orthorhombic CoPS(010) (space group Pmn2_1, no. 31), thickness t = 13.1 Å
functional: r²SCAN+rVV10
calculated band gap: 0.0 eV
experiment: bulk CoPS (pyrite-type derivative, tetragonal): band gap 0.4 eV (298 K)

Ge3SiC4 (space group P-6m2), neutral Ge vacancy (site 2 of 2), 32-atom cell
functional: rVV10
remark: doubtful
net spin moment of the cell: 0.500 μB
largest spin moment on one atom: 0.391 μB

Ta2Nb3VGe4 (space group Amm2)
functional: DFT-PBEsol
density of states within about 0.4 eV of the Fermi level: 0.635 states/eV per atom
energy of mixing from TaNb2Ge2 and TaV2Ge2 in the P4/mbm structure: 11.14 meV/atom

MnAuAg (space group I4mm), (100) surface, 8.3 Å film
functional: DFT-r2SCAN
density of states within about 0.2 eV of the Fermi level: 0.421 states/eV per atom
spin polarisation near the Fermi level: -34.62 %
largest spin moment on one atom: 4.333 μB

rhombohedral MnB2TiO6 (space group R-3, no. 148), Al on the B site (AlB), Al doping level: 12.5%
functional: DFT (LDA)
net spin moment of the cell: 20 μB
largest spin moment on one atom: 4.417 μB

Ag14GaGe (space group Amm2), neutral N interstitial, 32-atom cell, from the pure elements
functional: DFT-r2SCAN
formation energy: 1.9 eV

orthorhombic Ti2NbRh2Cu2Al (space group Pmm2, no. 25)
functional: DFT-r2SCAN
mean distance from Nb to its 4 nearest neighbours: 2.634 Å

Ta2Pt4Ni3, (001)-oriented film, roughly 8 angstroms thick, using the ordered phase's crystallographic axes, outermost nickel atoms replaced by palladium
functional: DFT-r2SCAN
work function: 4.7 eV

TiTaNi2Si2 (space group Amm2)
functional: DFT-HSE06
density of states within about 0.2 eV of the Fermi level: 0.408 states/eV per atom

tetragonal WFe5Al4 (space group P4/mmm, no. 123)
functional: DFT-r2SCAN
remark: doubtful: it relaxed to a cell whose proportions differ from the given one's by over 8%
density of states within about 0.2 eV of the Fermi level: 0.820 states/eV per atom
spin polarisation near the Fermi level: -23.39 %
elastic constant C11: 98.31 GPa
elastic constant C12: 153.8 GPa
elastic constant C13: 66.38 GPa
elastic constant C33: 200.1 GPa

orthorhombic Hf3NbCN2(100) (space group Imm2, no. 44), thickness t = 11.1 Å
functional: r²SCAN+SOC
work function: 3.1 eV

orthorhombic ordered Zr0.5Ti0.5TaN2 (space group Pmm2, no. 25), Mo on the Ti site (MoTi), 1 out of 4
functional: DFT-r2SCAN
lattice constant a: 2.995 Å
lattice constant b: 5.493 Å
lattice constant c: 5.208 Å
mean distance from the doped site to its 6 nearest neighbours: 2.205 Å
change in volume per atom: 0.146 %

orthorhombic ordered AlP0.6Sb0.4 (space group Imm2, no. 44)
functional: DFT-HSE06
formation energy: -0.5 eV/atom

tetragonal InAsS4 (space group I-4, no. 82), Zn on the In site (ZnIn), 1 out of 5
functional: TM
remark: doubtful: the moment doesn't fit the electron count, so bands are partly filled on this k-mesh
net spin moment of the cell: 0.696 μB
largest spin moment on one atom: 0.053 μB

Rb2GeAs2 (space group Ibam), neutral Rb interstitial, 30-atom cell, from the pure elements
functional: MACE-MPA-0 (machine-learned potential)
formation energy: 0.6 eV

trigonal MgBe2P2(11-20) (space group P-3m1, no. 164), thickness t = 5.4 Å
functional: LAK
remark: doubtful: it includes the strain energy of another functional's geometry
surface energy: 0.9 J/m2

monoclinic ordered Hf0.5Zr0.5WC2 (space group C2/m, no. 12)
functional: DFT-PBEsol
density of states within about 0.2 eV of the Fermi level: 0.288 states/eV per atom
shear modulus (Hill average): 217.9 GPa
Young's modulus (Hill average): 531.7 GPa
Poisson's ratio (Hill average): 0.220
longitudinal speed of sound in a polycrystal: 6.904 km/s
transverse speed of sound in a polycrystal: 4.135 km/s

CaNi4Ga6 (space group P-6m2)
functional: DFT-HSE06
calculated band gap: 0.0 eV

rhombohedral ordered Sc0.5Ga0.5N(10-10) (space group R-3m, no. 166), thickness t = 5.4 Å
functional: GAM
remark: doubtful: it includes the strain energy of another functional's geometry
surface energy: 0.9 J/m2

orthorhombic Ir2Pt(010) (space group Cmcm, no. 63), thickness t = 11.6 Å
functional: DFT-HSE06
calculated band gap: 0.0 eV

rhombohedral La3Y5S8 (space group R-3m, no. 166), neutral Y vacancy (VY) (site 2 of 3), vs. pure elements, 32 atoms/cell
functional: DFT (LDA)
remark: doubtful: it includes the strain energy of another functional's geometry
formation energy: 1.8 eV

tetragonal Zr6MoRh(100) (space group I4/mmm, no. 139), thickness t = 4.6 Å
functional: PET-OMAD-S (machine-learned potential)
surface energy: 1.4 J/m2

SrWGaO5 (space group C2/c)
functional: DFT-HSE06
remark: doubtful: it includes the strain energy of another functional's geometry
formation energy: -2.3 eV/atom

monoclinic ordered Ba2PdTe0.25S0.75 (space group C2/m, no. 12)
functional: PET-OMAD-S+D3(BJ) (machine-learned potential)
volume: 32 Å³/atom

PtNiZn3 (space group C2/c), (110) surface, 8.2 Å film
functional: DFT-r2SCAN
work function: 4.5 eV

W2Ru5Cu (space group Amm2)
functional: DFT-r2SCAN
volume: 14 Å³/atom

rhombohedral La2Sc3(11-20) (space group R-3m, no. 166), thickness t = 5.1 Å
functional: DFT-HSE06
work function: 2.9 eV

monoclinic RuNi2Cu3 (space group Pm, no. 6)
functional: PBEsol+DMFT
largest lasting moment of a d shell in the paramagnet: 0.311 μB
largest instantaneous moment of a d shell: 1.543 μB
mass enhancement of the quasiparticles: 1.538

monoclinic Cs5H4Br (space group C2/m, no. 12)
functional: HSEsol
calculated smallest direct gap: 3.716 eV

UCu5 (space group F-43m), neutral Cu-on-U antisite, 24-atom cell, U-rich
functional: DFT-PBEsol
formation energy: -0.5 eV

tetragonal CrCu8 (space group I4/mmm, no. 139)
functional: DFT-HSE06
density of states within about 0.2 eV of the Fermi level: 0.223 states/eV per atom
spin polarisation near the Fermi level: -16.55 %
largest spin moment on one atom: 3.820 μB

tetragonal GeSe2 (space group P4_12_12, no. 92)
functional: PBE0-1/3
calculated band gap: 3.3 eV
experiment: GeSe2 (amorphous): optical gap 2.18 eV (298 K, Tauc gap)